Simulation summary

[r2SCAN] SiC [No. 44], at 8 GPa: distance from C to its farthest first-shell neighbor = 1.607 angstrom, dilatation ΔV/V = -3.795 %
[HSE06] Al4CO4 [No. 36]: distance from C to its farthest first-shell neighbor = 1.955 angstrom
[r2SCAN] Ti2V3C4 [C2/m], at 12 GPa: distance from C to its farthest first-shell neighbor = 2.109 angstrom, dilatation ΔV/V = -4.499 %
[r²SCAN+D3(BJ)] CH5NO2 [Pc], at 4 GPa: distance from C to its farthest first-shell neighbor = 1.104 angstrom, dilatation ΔV/V = -14.88 %
[PBEsol] NbZr2C [Cmcm], +1% biaxial strain in the (010) plane: distance from C to its farthest first-shell neighbor = 2.628 angstrom, perpendicular strain ε⊥ along the (010) normal = -0.692 %
[r²SCAN+D3(BJ)] C4N6 [No. 64], at 2 GPa: distance from C to its farthest first-shell neighbor = 1.422 angstrom, dilatation ΔV/V = -11.61 %
[HSE06+D3] CClN [No. 59], at 3 GPa: distance from C to its farthest first-shell neighbor = 1.156 angstrom, dilatation ΔV/V = -21.18 %